Computed values

[LAK on r2SCAN geometries] amorphous InGaZnO4, O atom (bonded to 2 Ga and 2 Zn; 3.72 Å from the defect) at an O vacancy (charge +2; the missing O was bonded to 1 In, 1 Ga and 1 Zn; nearest metals Ga at 2.3 Å, In at 2.5 Å, Zn at 2.7 Å, Ga at 2.7 Å and Ga at 3.2 Å) (remark: such values missed their lab check; a learned potential made the glass; the sign means little, as η is near 1): ¹⁷O QCC (C_Q) = -3.10 MHz
[HSE06 ΔSCF on r2SCAN geometries] diamond cubic Si (space group Fd-3m), Y on Si's site, charge +1, atom: Si with 4 Si at 2.35 to 2.38 Å, 3.7 Å from the defect (remark: such values missed their lab check; one k-point can split like atoms by about 0.3 eV; the frozen core may make Si's shifts 10 to 20% too large): binding-energy shift of the Si 2p photoemission peak from its position in the defect-free material = 0.58 eV
[PBEsol] elemental ruthenium (Ru) (space group P6_3/mmc), C atom adsorption on the (0001) surface, unreconstructed, with the B step (close-packed, with a triangular microfacet), on the vicinal (01-19) surface with terraces 10.5 Å wide on average, between A and B steps in turn, one C per 8.1 Å of step, with C in the terrace's middle, in an hcp hollow, bonded to 3 Ru of the terrace: height h above the ideal (unrelaxed) terrace = 0.99 angstrom, shortest C-Ru interatomic distance = 1.92 angstrom
[PBEsol on HSE06 geometries] monoclinic hafnium dioxide (space group P2_1/c), P dopant on an O site, charge 0, spin 1/2, on the O site with 3 Hf at a mean 2.08 Å, about C1 symmetry, nucleus: Hf with 6 O at 2.03 to 2.24 Å and 1 P at 2.75 Å, 2.75 Å from the atom with the most spin (remark: this charge is never the stable one): Voronoi atomic spin population ρ = 0.036 electrons
[HSE06 ΔSCF on r2SCAN+rVV10 geometries] α-cristobalite SiO2(101) with 4.9 Q³ silanols/nm², surface O atom (bonded to H and Si, and to Y of the adsorbate; 0.1 Å above the adsorbate-free surface's top heavy atom) beside intact adsorbed YCp3, coverage 0.61 per nm² (remark: its lab check passed, but had no case like this): O 1s XPS peak position on a binding-energy scale zeroed at the adsorbate-free surface's vacuum level and calibrated with one measured line = 538.71 eV, binding energy offset of the oxygen 1s photoemission peak from the substrate's own peak = 0.76 eV
[a collision-limit estimate on r2SCAN-D4//PBE0-D3(BJ)] gas-phase reaction Zr(MeCp)(NH2)3 → Zr(MeCp)(NH2)2 + NH2 (remark: not checked against measurements): log10 of an upper bound on the high-pressure rate constant in s⁻¹ at 200 °C = -23.0, log10 of an upper bound on the high-pressure rate constant in s⁻¹ at 300 °C = -15.7, log10 of an upper bound on the high-pressure rate constant in s⁻¹ at 400 °C = -10.7
[harmonic transition-state theory on optB88-vdW//rev-vdW-DF2] Al(CH3CH(CH2)CH3)* + H* → Al* + CH3CH(CH3)CH3* on Al/Ir-terminated IrAl(110) (remark: the same calculation in rev-vdW-DF2 missed its lab check on barriers): log10 of the forward rate constant in site⁻¹ s⁻¹ at 200 °C and unit coverages = -7.4, log10 of the forward rate constant in site⁻¹ s⁻¹ at 300 °C and unit coverages = -3.9, log10 of the forward rate constant in site⁻¹ s⁻¹ at 400 °C and unit coverages = -1.5, common logarithm of the rate constant of the back reaction in s⁻¹ per site, at 300 °C and unit coverages = 2.2
[RPBE//rev-vdW-DF2] the reaction Mo(PhEt)2* → Mo(cyclo[C(CHCH3)CHCHCHCHCH])(PhEt)* + H* on Mo(110) precovered with 9.1 O per nm², 1.75 nm² cell, PhEt: ethylbenzene (remark: includes a transfer of charge that depends on the cell, and is probably overstated): energy barrier for the surface reaction from the adsorbed initial state = 2.13 eV